Calculated properties

| Formula | Space group | System | Functional | Result | experiment |
|---|---|---|---|---|---|
| hexagonal titanium diboride | - | strained +1.12% in shear between [1-100] and [11-20] | LDA | theoretical band gap Eg 0.00 eV | unstrained TiB2 (P6/mmm): band gap 0 eV (a metal, no gap) |
| tetragonal Ga2Au2Sr | P4/nmm, No. 129 | pressure: 2 GPa | r2SCAN | DOS near EF (about ±0.2 eV) 0.414 states/eV per atom | - |